Computed values

At the r²SCAN+D3(BJ)+SOC level, MgPt2In (Cmcm) shows a density of states within about 0.2 eV of the Fermi level of 0.245 states/eV per atom.
At the HSEsol level, NiRu$_{5}$ (P-6m2, #187) (at 10 GPa) shows a density of states within about 0.2 eV of the Fermi level of 0.638 states/eV per atom.
According to DFT (r2SCAN), LaPd4Zn (Cmmm) (-3% biaxial strain in the (100) plane) has a density of states within about 0.2 eV of the Fermi level of 0.317 states/eV per atom, an energy relative to the unstrained cell of 21.92 meV/atom and a mean in-plane stress, positive in tension of -6.595 GPa.
At the DFT (LDA) level, Al$_{2}$As$_{2}$InP (Immm, #71) shows a density of states within about 0.2 eV of the Fermi level of 0.374 states/eV per atom.
According to MN12-SX, HgRuZr$_{2}$ (P4/mmm, #123) has a density of states within about 0.2 eV of the Fermi level of 0.439 states/eV per atom and a mean Fermi velocity of 4.307 10⁵ m/s.
According to DFT (LDA), Al$_{4}$HfTi (F-43m, #216) has a density of states within about 0.2 eV of the Fermi level of 0.389 states/eV per atom.
According to PBEsol+D3(BJ), AsBaGe (P-6m2, #187) (remark: doubtful) has a density of states within about 0.2 eV of the Fermi level of 0.486 states/eV per atom and a mean Fermi velocity of 6.143 10⁵ m/s.
At the DFT (LDA) level, Au$_{2}$InSb (R-3m, #166) (+1.6% [1-100] uniaxial strain) (remark: doubtful: it relaxed to a cell whose proportions differ from the given one's by over 8%) shows a density of states within about 0.2 eV of the Fermi level of 0.396 states/eV per atom, a mean Fermi velocity of 11.25 10⁵ m/s, an energy relative to the unstrained cell of 0.460 meV/atom and a uniaxial stress, positive in tension of 0.316 GPa.
According to hybrid DFT (HSE06), La$_{2}$Rh (R-3m, #166) (-0.8% biaxial strain parallel to (0001)) has a density of states within about 0.2 eV of the Fermi level of 0.882 states/eV per atom, a mean Fermi velocity of 3.791 10⁵ m/s, an energy relative to the unstrained cell of 0.716 meV/atom and a mean in-plane stress, positive in tension of -0.500 GPa.
At the DFT (r2SCAN) level, PdF3 (R-3c) (+1.8% shear strain between [1-100] and [11-20]) shows a density of states within about 0.2 eV of the Fermi level of 0.562 states/eV per atom, an energy relative to the unstrained cell of 0.210 meV/atom and a shear stress of 0.285 GPa.
According to TPSS, CuFeN (P4/nmm, #129) has a density of states within about 0.2 eV of the Fermi level of 0.874 states/eV per atom, a spin polarisation near the Fermi level of -34.30 % and a largest spin moment on one atom of 2.621 μB.
According to DFT (r2SCAN), CrGe2 (I4/mmm) (on the lattice of CrSi2) has a density of states within about 0.2 eV of the Fermi level of 0.106 states/eV per atom.
According to r²SCAN+rVV10+SOC, NbF4 (I4/mmm) (+2% uniaxial strain along [100], other dimensions held) has a density of states within about 0.2 eV of the Fermi level of 0.385 states/eV per atom, an energy relative to the unstrained cell of 4.450 meV/atom and a uniaxial stress, positive in tension of 5.603 GPa.
At the DFT (LDA) level, BaGd2O3 (P-3m1) (remark: not the ground state) shows a density of states within about 0.2 eV of the Fermi level of 0.622 states/eV per atom, a spin polarisation near the Fermi level of -52.86 % and a largest spin moment on one atom of 6.774 μB.
At the r²SCAN+SOC level, AuBaGaZn$_{2}$ (Imm2, #44) (at 2 GPa) shows a density of states within about 0.2 eV of the Fermi level of 0.477 states/eV per atom.
According to hybrid DFT (HSE06), cubic Fe₄MnEr (F-43m, cubic) has a density of states within about 0.2 eV of the Fermi level of 0.641 states/eV per atom, a spin polarisation near the Fermi level of -70.67 % and a largest spin moment on one atom of 3.933 μB.
According to MS-B86bl, CaSr$_{2}$Zn (P4mm, #99) has a density of states within about 0.2 eV of the Fermi level of 0.988 states/eV per atom and a mean Fermi velocity of 3.363 10⁵ m/s.
According to WC, CNNb$_{2}$Ta$_{2}$ (P3m1, #156) has a density of states within about 0.2 eV of the Fermi level of 0.382 states/eV per atom.
At the optB88-vdW level, HfNi$_{3}$ (Pm-3m, #221) (remark: doubtful: the average over energy may be far from the value at the Fermi level itself, and can even change the other way) shows a density of states within about 0.2 eV of the Fermi level of 0.846 states/eV per atom.
At the hybrid DFT (HSE06) level, Ti6InSn (P-6m2) (on the lattice of Ti6InGe) shows a density of states within about 0.2 eV of the Fermi level of 0.491 states/eV per atom.
According to DFT (PBEsol), Mg$_{2}$Nb$_{2}$Ti (I4/mmm, #139) has a density of states within about 0.2 eV of the Fermi level of 0.958 states/eV per atom.
At the WC level, NiTa$_{3}$ (Pm-3n, #223) shows a density of states within about 0.2 eV of the Fermi level of 0.978 states/eV per atom.
According to r²SCAN+SOC, Ag$_{2}$Pt$_{5}$ (I4/mmm, #139) has a density of states within about 0.2 eV of the Fermi level of 1.063 states/eV per atom.
At the DFT (r2SCAN) level, CoNiCuSn2 (P3m1) (-1% biaxial strain in the (11-20) plane) shows a density of states within about 0.2 eV of the Fermi level of 0.543 states/eV per atom, an energy relative to the unstrained cell of 2.378 meV/atom and a mean in-plane stress, positive in tension of -2.506 GPa.
According to AM05, AuSn (P6/mmm, #191) has a density of states within about 0.2 eV of the Fermi level of 0.487 states/eV per atom.
At the DFT (PBEsol) level, Ta2Se (P4/nmm) (-2.4% uniaxial strain along [110]) shows a density of states within about 0.2 eV of the Fermi level of 0.685 states/eV per atom.
According to DFT (PBEsol), Co$_{2}$MgNdP$_{2}$ (P-3m1, #164) has a density of states within about 0.2 eV of the Fermi level of 1.075 states/eV per atom, a spin polarisation near the Fermi level of 46.32 % and a largest spin moment on one atom of 3.148 μB.
According to DFT (r2SCAN), CuTiZn (P6$_{3}$/mmc, #194) has a density of states within about 0.2 eV of the Fermi level of 0.617 states/eV per atom, a Drude plasma energy (mean over directions) of 3.932 eV, a Drude plasma energy (in the basal plane) of 3.390 eV, a Drude plasma energy (along c) of 4.837 eV, a resistivity times mean free path, ρλ (mean over directions) of 12.59 10⁻¹⁶ Ω m² and a resistivity times mean free path, ρλ (in the basal plane) of 15.92 10⁻¹⁶ Ω m².
According to MS2, PPdSr (I4$_{1}$md, #109) (-1.5% [100] uniaxial strain) has a density of states within about 0.2 eV of the Fermi level of 0.411 states/eV per atom, an energy relative to the unstrained cell of 1.488 meV/atom and a uniaxial stress, positive in tension of -1.320 GPa.
At the hybrid DFT (HSE06) level, CaPPt (I4$_{1}$md, #109) shows a density of states within about 0.2 eV of the Fermi level of 0.258 states/eV per atom, a shear modulus (Hill average) of 42.07 GPa, a Young's modulus (Hill average) of 111.6 GPa, an elastic constant C11 of 141.3 GPa, an elastic constant C12 of 67.57 GPa and an elastic constant C13 of 91.35 GPa.
At the MS-PBEl level, AsBiLu$_{2}$ (R-3m, #166) shows a density of states within about 0.2 eV of the Fermi level of 0.178 states/eV per atom and a mean Fermi velocity of 7.241 10⁵ m/s.
According to DFT (PBEsol), InLa$_{2}$N (P6$_{3}$/mmc, #194) has a density of states within about 0.2 eV of the Fermi level of 1.039 states/eV per atom, a shear modulus (Hill average) of 17.19 GPa, a Young's modulus (Hill average) of 47.08 GPa, an elastic constant C11 of 79.74 GPa, an elastic constant C12 of 49.18 GPa and an elastic constant C13 of 44.02 GPa.